Calculated properties

r2SCAN+rVV10 gives CsBaBi2O6 in Fm-3m an energy width ΔE of the transparent range above the lowest plasmon resonance of 0.15 eV, a spectral width of the hyperbolic region of 0.00 eV, a chroma of 11, a CIELAB lightness of 37, a CIE a* of -2 and a colour coordinate b* of -11.

r2SCAN predicts that ZnB4N4 in No. 164 has an energy width ΔE of the transparent range above the lowest plasmon resonance of 0.55 eV, a spectral width of the hyperbolic region of 1.25 eV, a chroma of 14, a CIELAB lightness of 47, a CIE a* of -8 and a colour coordinate b* of -11.

r2SCAN+rVV10 gives AgCuZnAlSe4 in No. 82 an energy width ΔE of the transparent range above the lowest plasmon resonance of 0.00 eV, a spectral width of the hyperbolic region of 0.00 eV, a chroma of 11, a CIELAB lightness of 44, a CIE a* of -2 and a colour coordinate b* of -11.

r2SCAN predicts that Cu3GaS4 in No. 121 has an energy width ΔE of the transparent range above the lowest plasmon resonance of 0.43 eV, a spectral width of the hyperbolic region of 0.00 eV, a chroma of 19, a CIELAB lightness of 30, a CIE a* of 16 and a colour coordinate b* of -9.

r2SCAN gives MgCuSn in No. 216 an energy width ΔE of the transparent range above the lowest plasmon resonance of 0.02 eV, a spectral width of the hyperbolic region of 0.00 eV, a chroma of 39, a CIELAB lightness of 55, a CIE a* of 23 and a colour coordinate b* of -31.

r2SCAN predicts that Sm3Cu2O6 in No. 139 has an energy width ΔE of the transparent range above the lowest plasmon resonance of 0.83 eV, a spectral width of the hyperbolic region of 1.18 eV, a chroma of 11, a CIELAB lightness of 43, a CIE a* of -9 and a colour coordinate b* of -7.

r2SCAN+rVV10 gives AlTiN2 in No. 123 an energy width ΔE of the transparent range above the lowest plasmon resonance of 0.21 eV, a spectral width of the hyperbolic region of 0.09 eV, a chroma of 56, a CIELAB lightness of 57, a CIE a* of 48 and a colour coordinate b* of 28.

r2SCAN gives ZnHf2S4 in No. 227 an energy width ΔE of the transparent range above the lowest plasmon resonance of 1.02 eV, a spectral width of the hyperbolic region of 0.00 eV, a chroma of 27, a CIELAB lightness of 35, a CIE a* of -1 and a colour coordinate b* of -27.